DFT results

r2SCAN+rVV10 predicts that RhSiTe [P2<sub>1</sub>/c, No. 14] has a density of 7.49 g/cm^3, a decomposition energy (negative if stable) of 10 meV atom⁻¹ and an atomization energy per atom of 4.92 eV/atom. DFT-r2SCAN gives CrSi<sub>2</sub>P<sub>4</sub> [R3m, No. 160] a density of 2.93 g/cm^3, a decomposition energy (negative if stable) of 48 meV atom⁻¹ and an atomization energy per atom of 4.01 eV/atom. r2SCAN+rVV10 gives K<sub>2</sub>Ag<sub>3</sub>Cd intermetallic [P6<sub>3</sub>/mmc, No. 194] a density of 5.80 g/cm^3, a decomposition energy (negative if stable) of 72 meV atom⁻¹, an atomization energy per atom of 2.08 eV/atom and a Fermi-level density of states of 0.39 per eV per atom. r2SCAN+rVV10 gives TeSe5 [C2] a density of 5.18 g/cm^3, a decomposition energy (negative if stable) of 1 meV atom⁻¹ and an atomization energy per atom of 2.67 eV/atom. DFT-r2SCAN predicts that K<sub>2</sub>InCr<sub>2</sub>HfSe<sub>8</sub> [C2, No. 5] has a density of 4.73 g/cm^3, a decomposition energy (negative if stable) of 27 meV atom⁻¹, an atomization energy per atom of 3.80 eV/atom and a Fermi-level density of states of 0.31 per eV per atom. rev-vdW-DF2 gives the bismuth selenide Bi<sub>2</sub>Se<sub>3</sub> [P-3c1, No. 165] a density of 7.13 g/cm^3 and a decomposition energy (negative if stable) of 16 meV atom⁻¹. Experiment gives Bi2Se3 (R-3m) a density of 7.27 g/cm³ (solid at its melting point). DFT-r2SCAN gives the nickel zinc silicide Ni<sub>2</sub>Zn<sub>3</sub>Si [Fd-3m, No. 227] a density of 7.64 g/cm^3, a decomposition energy (negative if stable) of -22 meV atom⁻¹, an atomization energy per atom of 3.39 eV/atom and a Fermi-level density of states of 0.28 per eV per atom. DFT-r2SCAN gives the lithium cadmium indium iodide LiCdInI<sub>4</sub> [Pnma, No. 62] a density of 4.98 g/cm^3, a decomposition energy (negative if stable) of 26 meV atom⁻¹ and an atomization energy per atom of 2.28 eV/atom. HSEsol gives Sc<sub>23</sub>SbTe<sub>12</sub>S<sub>24</sub> [Pmm2, No. 25] a density of 3.89 g/cm^3. DFT-r2SCAN gives the lanthanum yttrium oxide LaY<sub>2</sub>O<sub>4</sub> [Cmcm, No. 63] a density of 6.10 g/cm^3, a decomposition energy (negative if stable) of 92 meV atom⁻¹, an atomization energy per atom of 6.91 eV/atom and a Fermi-level density of states of 0.15 per eV per atom. DFT-r2SCAN predicts that MgAg<sub>6</sub>Al<sub>2</sub> intermetallic [P-3m1, No. 164] has a density of 7.83 g/cm^3, a decomposition energy (negative if stable) of 81 meV atom⁻¹, an atomization energy per atom of 2.93 eV/atom and a Fermi-level density of states of 0.31 per eV per atom. DFT-r2SCAN gives the strontium hafnium oxide Sr<sub>4</sub>Hf<sub>3</sub>O<sub>10</sub> [I4/mmm, No. 139] a density of 7.05 g/cm^3, a decomposition energy (negative if stable) of 30 meV atom⁻¹ and an atomization energy per atom of 6.76 eV/atom. DFT-HSE06 gives the zinc zirconium sulfide ZnZrS [P4/nmm, No. 129] a density of 5.86 g/cm^3 and a decomposition energy (negative if stable) of 276 meV atom⁻¹. DFT-r2SCAN predicts that CmAs [Fm-3m, No. 225] has a density of 10.21 g/cm^3, an atomization energy per atom of 4.94 eV/atom and a Fermi-level density of states of 0.072 per eV per atom. DFT-r2SCAN gives the yttrium scandium titanium germanide Y<sub>2</sub>ScTiGe<sub>2</sub> [Cmcm, No. 63] a density of 5.17 g/cm^3, a decomposition energy (negative if stable) of 9 meV atom⁻¹, an atomization energy per atom of 4.94 eV/atom and a Fermi-level density of states of 0.47 per eV per atom. DFT-PBEsol predicts that Ni7Si [Fm-3m] has a density of 8.78 g/cm^3, a decomposition energy (negative if stable) of 20 meV atom⁻¹ and a Fermi-level density of states of 1.34 per eV per atom.